First-principles data

r2SCAN+rVV10 run on Pb2LaO3I (Pmma, orthorhombic) finished: theoretical density = 7.85 g/cm³, decomposition energy ΔE_d (compound minus competing phases) = 18 meV atom⁻¹, E_coh = 4.98 eV atom⁻¹
r2SCAN+rVV10 run on Cs6PdS2 (P-31m, trigonal) finished: formation energy = -0.72 eV atom⁻¹